Simulation summary

According to r²SCAN+rVV10, the reaction Si-Si + HCl → Si-Cl + H-Si of one molecule with one Si-Si bond in SiOₓ glass (x = 1.5, simulated as Si44O66) (typical 2.31 Å Si–Si bond, attacked Si bonded to 1 O and 3 Si, leaving Si to 3 O and 1 Si at angles 105°, 111°, 116° to the bond, in the product) (remark: the glass is a bond-switching model) has a distance between the attacked and leaving Si atoms of 4.08 Å, a distance from the molecule-derived Cl to the attacked Si site of 2.09 Å, a separation between the incoming molecule's Cl and the transferred H of 5.38 Å and a d(Si_leaving–H_transferred) of 1.46 Å.